Q: What does rVV10 give for C2H4S2 [Pna21] (+2.25% shear strain between [010] and [100]) (remark: doubtful: the cell may not be fully relaxed)?
A: The mean electron effective mass is 2.27 m_e.